First-principles data

Zn2Ca2Sr [Cmmm]
functional: r2SCAN
bulk modulus: 25 GPa

ScTaRu2 [Fm-3m]
functional: r2SCAN
bulk modulus: 220 GPa

Co4ZnGa11 [P2/m]
functional: PBEsol
bulk modulus: 116 GPa

NiTi2O5 [C2/c]
functional: r²SCAN+U
bulk modulus: 193 GPa

Ta2HfN [I4/mmm]
functional: r2SCAN
bulk modulus: 229 GPa

Ca6TiO8 [Fm-3m]
functional: r²SCAN+rVV10
bulk modulus: 118 GPa

HoGeSi [Cmcm]
functional: r2SCAN
bulk modulus: 85 GPa

V4CaO9 [P4/n]
functional: r²SCAN+U
bulk modulus: 65 GPa

AlNi6Co [Fm-3m]
functional: r2SCAN
bulk modulus: 209 GPa

TaSiAs [P4/nmm]
functional: r2SCAN
bulk modulus: 169 GPa

Cd2TeS [P-4m2]
functional: r²SCAN+rVV10
bulk modulus: 51 GPa

CrF3 [R-3c]
functional: r2SCAN
bulk modulus: 42 GPa
lab value: bulk modulus 29.2 GPa